Calculated properties

CaPt2Ge2 in P4/nmm, r2SCAN structure
functional: PBEsol
ballistic conductance per area (across the (001) plane): 0.182 ×10¹⁵ S/m²
ballistic conductance per area (across the (100) plane): 0.696 ×10¹⁵ S/m²
ballistic conductance per area (across the (110) plane): 0.694 ×10¹⁵ S/m²
ballistic conductance per area (across the (101) plane): 0.647 ×10¹⁵ S/m²
ballistic conductance per area (across the (111) plane): 0.666 ×10¹⁵ S/m²

cubic SnNi4Lu in F-43m, cubic, r2SCAN lattice parameters and atomic positions
functional: r2SCAN + SOC
ballistic conductance per area (across the (001) plane): 0.450 ×10¹⁵ S/m²
ballistic conductance per area (across the (110) plane): 0.477 ×10¹⁵ S/m²
ballistic conductance per area (across the (111) plane): 0.485 ×10¹⁵ S/m²

hexagonal Sn3GaZr5 in P63/mcm, hexagonal, r2SCAN lattice parameters and atomic positions
functional: r2SCAN + SOC
ballistic conductance per area (across the (0001) plane): 0.453 ×10¹⁵ S/m²
ballistic conductance per area (across the (10-10) plane): 0.237 ×10¹⁵ S/m²
ballistic conductance per area (across the (11-20) plane): 0.239 ×10¹⁵ S/m²
ballistic conductance per area (across the (10-11) plane): 0.398 ×10¹⁵ S/m²

rhombohedral ScHCl in R-3m, rhombohedral, r2SCAN lattice parameters and atomic positions
functional: HSE06
remark: without dispersion, so weakly bound layers or chains may lie too far apart
ballistic conductance per area (across the (0001) plane): 0.00778 ×10¹⁵ S/m²
ballistic conductance per area (across the (10-10) plane): 0.101 ×10¹⁵ S/m²
ballistic conductance per area (across the (11-20) plane): 0.101 ×10¹⁵ S/m²
ballistic conductance per area (across the (10-11) plane): 0.101 ×10¹⁵ S/m²

CdCu2 Laves phase in P63/mmc, hexagonal, r2SCAN lattice parameters and atomic positions
functional: LAK
ballistic conductance per area (across the (0001) plane): 0.687 ×10¹⁵ S/m²
ballistic conductance per area (across the (10-10) plane): 0.789 ×10¹⁵ S/m²
ballistic conductance per area (across the (11-20) plane): 0.817 ×10¹⁵ S/m²
ballistic conductance per area (across the (10-11) plane): 0.779 ×10¹⁵ S/m²

orthorhombic nickel monophosphide (NiP) in Pbca, orthorhombic, structure optimized with r2SCAN, axes chosen so that b > c > a
functional: LAK
ballistic conductance per area (across the (111) plane): 0.257 ×10¹⁵ S/m²

orthorhombic Ga9Pt2Y3 in Immm, orthorhombic, r2SCAN-relaxed structure, a < b < c
functional: HSE06
ballistic conductance per area (across the (111) plane): 0.412 ×10¹⁵ S/m²

orthorhombic Ni3Zr2Si4 in Cmce, orthorhombic, structure optimized with r2SCAN, axes chosen so that b > c > a
functional: LAK
ballistic conductance per area (across the (111) plane): 0.405 ×10¹⁵ S/m²

LiSr2Ge3 in Fddd, r2SCAN structure, axes a < b < c
functional: PBEsol
ballistic conductance per area (across the (111) plane): 0.0666 ×10¹⁵ S/m²

WNiP in P-62m, r2SCAN structure
functional: PBEsol
ballistic conductance per area (across the (0001) plane): 0.469 ×10¹⁵ S/m²
ballistic conductance per area (across the (10-10) plane): 0.478 ×10¹⁵ S/m²
ballistic conductance per area (across the (11-20) plane): 0.474 ×10¹⁵ S/m²
ballistic conductance per area (across the (10-11) plane): 0.483 ×10¹⁵ S/m²

Rh3In2S2 in R-3m, r2SCAN structure
functional: r2SCAN
ballistic conductance per area (across the (0001) plane): 0.355 ×10¹⁵ S/m²
ballistic conductance per area (across the (10-10) plane): 0.359 ×10¹⁵ S/m²
ballistic conductance per area (across the (11-20) plane): 0.358 ×10¹⁵ S/m²
ballistic conductance per area (across the (10-11) plane): 0.376 ×10¹⁵ S/m²

B33 AlZr, structure optimized with r2SCAN, axes chosen so that b > c > a
functional: PBEsol
ballistic conductance per area (across the (001) plane): 0.413 ×10¹⁵ S/m²
ballistic conductance per area (across the (100) plane): 0.816 ×10¹⁵ S/m²
ballistic conductance per area (across the (010) plane): 0.404 ×10¹⁵ S/m²
ballistic conductance per area (across the (110) plane): 0.791 ×10¹⁵ S/m²
ballistic conductance per area (across the (101) plane): 0.713 ×10¹⁵ S/m²
ballistic conductance per area (across the (011) plane): 0.414 ×10¹⁵ S/m²